- Ti5In2 (C2/m), -3% uniaxial strain along [001], other dimensions held: vdW-DF-C09 density of states within about 0.2 eV of the Fermi energy 1.026 states/eV per atom
- LuIn$_2$ (P6/mmm): DFT (r2SCAN) a-axis lattice constant 4.983 Å, lattice parameter c 3.357 Å, ρ 9.304 g/cm³, avg. NN distance r$_{NN}$ 3.028 Å